Within HSE06, Br_Te in rhombohedral Sb2Te3 [R-3m] (substitutional site 3a, coordination number 6 with Sb ligands, mean bond length at the site 3.17 Å) is found to have a distance from the Br atom to its nearest neighbour, Sb (charge +1) of 3.23 Å and a displacement of the Br atom from the lattice site (charge +1) of 0.01 Å.